Compound	Symmetry	System	Functional	Remark	Result
ordered W₀.₅Mo₀.₅N	Imm2, No. 44	(100) surface plane, film 8.6 angstroms in thickness	DFT (PBE)	-	average DOS within approximately ±0.2 eV of the Fermi level 0.584 states/eV per atom
Nb	-	(110) surface plane, film 18.7 angstroms in thickness	DFT (PBE)	-	average DOS within approximately ±0.2 eV of the Fermi level 1.424 states/eV per atom
MnFeNi	P3m1, No. 156	(11-20) surface plane, film 4.9 angstroms in thickness	DFT (PBEsol)	doubtful	average DOS within approximately ±0.2 eV of the Fermi level 1.741 states/eV per atom
ordered PtCd₀.₅Zn₀.₅	-	(110) film, ca. 8 Å thick, outermost cadmium exchanged for indium	DFT (PBEsol)	-	average DOS within approximately ±0.2 eV of the Fermi level 0.489 states/eV per atom
CoNiSi	Pmn2₁, No. 31	(100) surface plane, film 5.5 angstroms in thickness	DFT (PBE)	-	average DOS within approximately ±0.2 eV of the Fermi level 1.210 states/eV per atom
MnVC₂	P-6m2, No. 187	-	DFT-LDA	-	average DOS within approximately ±0.2 eV of the Fermi level 0.336 states/eV per atom
VReSi₄	C2/m, No. 12	(100) surface plane, film 11.5 angstroms in thickness	DFT (r2SCAN)	-	average DOS within approximately ±0.2 eV of the Fermi level 0.435 states/eV per atom
CaBe₂Ge₂	P4/nmm, No. 129	(100) surface plane, film 8.1 angstroms in thickness	r2SCAN+D3(BJ)	-	average DOS within approximately ±0.2 eV of the Fermi level 0.233 states/eV per atom
rock-salt InP	Fm-3m, No. 225	(110) surface plane, film 3.9 angstroms in thickness	rev-vdW-DF2	-	average DOS within approximately ±0.2 eV of the Fermi level 0.322 states/eV per atom
ordered Hf₀.₅Ti₀.₅SSe	Pm, No. 6	-	PBE+D3(BJ)	doubtful	average DOS within approximately ±0.2 eV of the Fermi level 0.127 states/eV per atom
PbSiGe₂	Cm, No. 8	(010) surface plane, film 6.3 angstroms in thickness	DFT (r2SCAN)	-	average DOS within approximately ±0.2 eV of the Fermi level 0.295 states/eV per atom
α-WSi₂	-	-	DFT (PBEsol)	-	average DOS within approximately ±0.2 eV of the Fermi level 0.080 states/eV per atom
TiTaSi₄	F222, No. 22	-	DFT (r2SCAN)	-	average DOS within approximately ±0.2 eV of the Fermi level 0.239 states/eV per atom
RuIrGeSi	P4mm, No. 99	(110) surface plane, film 6.2 angstroms in thickness	DFT (r2SCAN)	-	average DOS within approximately ±0.2 eV of the Fermi level 0.564 states/eV per atom
AuZnGa	P-62m, No. 189	(10-10) surface plane, film 12.5 angstroms in thickness	DFT (r2SCAN)	-	average DOS within approximately ±0.2 eV of the Fermi level 0.346 states/eV per atom
NiAs-type IrSn	P63/mmc	-	DFT (PBE)	-	average DOS within approximately ±0.2 eV of the Fermi level 0.402 states/eV per atom; average Fermi velocity 7.627 10⁵ m/s